Calculated properties

NbFeSb (space group F-43m), Sb vacancy, in the growth that favours it most
functional: r2SCAN with HSE06 band edges
formation energy with the Fermi level at midgap: 5.62 eV

CuAuIn2S4 (space group Fmm2), Sn on In's site, in the growth that favours it most
functional: r2SCAN with HSE06 band edges
formation energy with the Fermi level at midgap: 0.40 eV